First-principles data

hexagonal CdSe, I_{Se}, optimal growth conditions for doping, I at -1.06 eV and Se at -1.45 eV on a chemical-potential scale where the pure elements are 0 by r2SCAN+rVV10 with HSE06 band edges (remark: not converged with the cell's size; not checked against measurements) → formation energy at the VBM for charge state +1 -1.12 eV, midgap formation energy -0.32 eV